Computed values

r²SCAN gives Sr3Al4O9 (P-1) a volume of 14.4 Å³ per atom.

r2SCAN+rVV10 gives the (100) facet of cadmium zinc selenide Cd₂ZnSe₃ (No. 44) (Cd₂ZnSe₃ termination above Cd₂ZnSe₃, from the bulk band edges) an electron affinity of 4.75 eV.